beta-Ga2O3, fluorine dopant on an oxygen site paired with a lithium dopant on a gallium site, charge +1, spin 1, on the Ga site with 4 O at a mean 1.84 Å and the O site with 3 Ga at a mean 1.91 Å, about Cs symmetry, nucleus: Li with 3 O at 1.83 to 1.93 Å and 1 F at 1.88 Å, part of the defect, 1.93 Å from the atom with the most spin; HSE06; contact hyperfine coupling to the lithium-7 nucleus -2.99 MHz; dipolar HFCC A_dip of ⁷Li (A∥ = A_iso + 2A_dip) -1.23 MHz; C_Q(⁷Li) 0.16 MHz; site spin magnetisation (Voronoi-cell integration) -0.005 electrons; site-projected net spin of s character (PAW sphere) -0.001 electrons; p-projected spin magnetization within the atom's PAW sphere -0.002 electrons
W2C [P-31m], Cd on W's site, rich limits set by the pure elements or spontaneous vacancies, ignoring other compounds; PBEsol on r²SCAN geometries (remark: not checked against measurements); defect formation energy of dissolved Cd, W-rich chemical potentials, bulk Cd reference 2.69 eV; defect formation energy of dissolved Cd, C-rich chemical potentials, bulk Cd reference 2.58 eV